Computed values

Compound & System & Method & Remark & ΔG_RC relative to isolated reactants (T = 25 °C) [kJ/mol] & ΔG_IM relative to the sum of the isolated reactants (adduct intermediate, T = 25 °C) [kJ/mol] & Free energy of the second transition state (H–O bond forming, Si–H and O–O bonds breaking, hydrogen transfer) with respect to the isolated reactants at 25 °C [kJ/mol] & Gibbs free energy change from the separated reactants to the product complex at 25 °C [kJ/mol] \\
\hline
the aqueous oxidation of the Si-H bond of SiH(GeH3)(OH)-H (a cluster model of SiGe) by H2O2 & 3 further explicit waters, etchant at 1 mol/L, multistep oxidation & ωB97M-V/SMD//B3LYP-D4 & this method missed its lab check & 23.8 & 80.7 & 127.3 & -428.0 \\